We ran finite-field PBEsol on those unreacted N-H bonds that were held in place (20 per cell) around the step N-H* + Ru(EtCp)(dmpd) → N-Ru(EtCp)* + Hdmpd (dmpd = 2,4-dimethylpentadienyl) on (0001) surface of β-Si₃N₄ bearing 6.0 NH₂ and 6.0 NH per square nanometer (cell area 1.5 nm²) (remark: not checked against measurements; each bond is taken as a local mode) and found that its total IR intensity of their stretching modes before the reaction step (electric field normal to the surface) is 212 km/mol.

We ran finite-field PBEsol on those unreacted O-H bonds that were held in place (6 per cell) around the step O-MoCl4* + H2S → O-MoCl3(SH)* + HCl (earlier: MoCl5 binds at O-H and loses Cl as HCl) on α-cristobalite SiO2(101) with 4.9 single silanols per nm² (1.6 nm² cell) (remark: not checked against measurements; each bond is taken as a local mode) and found that its total IR intensity of their stretching modes before the reaction step (electric field normal to the surface) is 304 km/mol.